DFT results

According to r²SCAN+D3(BJ), 2H-tungsten disulfide (biaxially strained by +1.5% in the (0001) plane, cell otherwise fixed) has a mean distance to the nearest neighbour of 2.416 Å, a shortest distance from S to its first shell of neighbours of 2.416 Å and a longest distance from S to its first shell of neighbours of 2.416 Å.

At the r2SCAN meta-GGA level, WMoCo2 (Cmmm) (on the lattice of TaMoCo2) shows a mean distance to the nearest neighbour of 2.636 Å and a mean distance from the W site to its 12 nearest neighbours of 2.656 Å.

At the r2SCAN meta-GGA level, Hg2Zn3S4Se (R3m) (on the lattice of Cd2Zn3S4Se) shows a mean distance to the nearest neighbour of 2.386 Å and a mean distance from the Hg site to its 4 nearest neighbours of 2.536 Å.

According to r2SCAN meta-GGA, Hf2ZrVN2 (Pm) (on the lattice of Hf2TiVN2) has a mean distance to the nearest neighbour of 2.102 Å and a mean distance from the Zr site to its 3 nearest neighbours of 2.179 Å.

According to r2SCAN meta-GGA, Al3Mg3Sb3SO2 (Cm, no. 8) (in the Cd3Al3Sb3SO2 lattice) has a mean distance to the nearest neighbour of 2.138 Å and a mean distance from the Mg site to its 4 nearest neighbours of 2.629 Å.

At the r2SCAN meta-GGA level, iron palladium (I41/amd, no. 141) (biaxially strained by +1% in the (001) plane, cell otherwise fixed) shows a mean distance to the nearest neighbour of 2.685 Å, a shortest distance from Fe to its first shell of neighbours of 2.685 Å and a longest distance from Fe to its first shell of neighbours of 2.719 Å.

At the r2SCAN meta-GGA level, Zn2Hg4Se5Te (P3m1) (+3% biaxial strain in the (10-10) plane, other dimensions held) shows a mean distance to the nearest neighbour of 2.639 Å, a shortest distance from Te to its first shell of neighbours of 2.727 Å and a longest distance from Te to its first shell of neighbours of 2.829 Å.

According to r2SCAN meta-GGA, SrB2HfO6 (R-3c, no. 167) (in the BaB2HfO6 lattice) has a mean distance to the nearest neighbour of 1.587 Å and a mean distance from the Sr site to its 6 nearest neighbours of 2.696 Å.